We ran r2SCAN on Sn2Si3Ge5 (space group No. 5) and found that its unit cell dimension a is 12.84 Å, its unit-cell parameter b is 5.770 Å, its cell length c is 9.086 Å, its mass per unit volume is 4.755 g cm⁻³, its mean nearest-neighbour distance is 2.450 Å and its lattice angle β of the conventional cell is 134.7 deg.
We ran PBEsol on ScV4N5 (space group No. 123) and found that its unit cell dimension a is 7.038 Å, its cell length c is 3.036 Å, its mass per unit volume is 3.519 g cm⁻³, its mean nearest-neighbour distance is 1.836 Å and its mean V–neighbor distance (3 nearest neighbors) is 1.821 Å.